When Hg₃Be₂Se₃Te₂ in R3m, #160 (at 4 GPa) is calculated with MS-PBEl, the DOS near E_F (about ±0.2 eV) is 0.366 states/eV per atom.
We ran BEEF-vdW on Cu₂HfSSe₂ in C2/m, #12 (remark: doubtful) and found that its conduction-band effective mass is 0.35 m_0.
We ran r²SCAN on Cr4Zn2CO in P-3m1 (remark: not the ground state; doubtful) and found that its lowest optical phonon frequency at Γ (imaginary shown as negative) is 84.41 cm⁻¹.
We ran LDA on gold tin antimonide (Au₂SnSb) in P4/mmm, #123 (-0.8% uniaxial strain along [110]) and found that its DOS near E_F (about ±0.2 eV) is 0.441 states/eV per atom and its average Fermi velocity is 11.47 10⁵ m/s.
We ran HSE06 on Sc₂InSbO₆ in R3, #146 (on the lattice of Sc2BiSbO6) and found that its calculated minimum direct band gap is 3.238 eV.
When IrCo₃Ni₂ intermetallic in Amm2, #38 is calculated with GGA-PBEsol, the DOS near E_F (about ±0.2 eV) is 1.064 states/eV per atom, the spin polarization around the Fermi energy is -34.29 %, the G_Hill is 116.4 GPa, the polycrystalline Young's modulus (Hill) is 302.8 GPa, the largest atomic spin magnetic moment is 1.854 μ_B and the Poisson's ratio ν_H in the Hill approximation is 0.300.
We ran BLYP+D3(BJ) on cesium sodium phosphide (Cs₂NaP) in P6₃/mmc, #194 (on the lattice of Rb2NaP) and found that its calculated energy gap is 0.98 eV.
When Mg₂PbSe₂Te in Cmc2₁, #36 (on the lattice of Mg2CdSe2Te) is calculated with LAK, the calculated minimum direct band gap is 2.452 eV.
When Ti₄W₅ intermetallic in P3̄m1, #164 is calculated with GGA-PBEsol (remark: without LO-TO splitting), the highest phonon wavenumber at q = 0 (without LO–TO splitting) is 251 cm⁻¹.
We ran SevenNet-0 (machine-learned potential) on beryllium mercury telluride (BeHg₃Te₄) in P4̄m2, #115 and found that its heat of formation is -0.20 eV per atom.
We ran HSE06 on La2Pd4Al3Si in P-4m2 (+2.4% biaxial strain in the (100) plane) and found that its volume per atom is 19.8 Å^3/atom.
We ran PET-OMat-S+D3(BJ) (machine-learned potential) on half-Heusler TiNiPb in F-43m and found that its G_Hill is 55.37 GPa, its polycrystalline Young's modulus (Hill) is 144.4 GPa, its second-order elastic constant C11 is 207.1 GPa, its second-order elastic constant C12 is 80.59 GPa, its second-order elastic constant C44 is 50.66 GPa and its Poisson's ratio ν_H in the Hill approximation is 0.304.
When RbTlZn₂Bi₂ intermetallic in P3̄m1, #164 is calculated with r²SCAN, the compression modulus is 25 GPa.
We ran GFN1-xTB (tight binding) on PbBi₂Te₂Se₂ in P2/m, #10 (+1.5% uniaxial strain along [100]) and found that its strain energy is 0.704 meV/atom and its uniaxial normal stress (compression negative) is 0.522 GPa.
We ran LDA on Sr₃Ta₂O₃S₄ in P6₃, #173 and found that its heat of formation is -2.49 eV per atom.
When BeMg₂SSe₂ in Imm2, #44 is calculated with PET-OMAD-S (machine-learned potential), the G_Hill is 20.54 GPa, the polycrystalline Young's modulus (Hill) is 55.10 GPa, the Poisson's ratio ν_H in the Hill approximation is 0.341, the isotropic aggregate V_P is 5.184 km s⁻¹, the transverse elastic wave velocity in the polycrystal is 2.544 km s⁻¹ and the elastic-constant Debye temperature T_D is 305.4 K.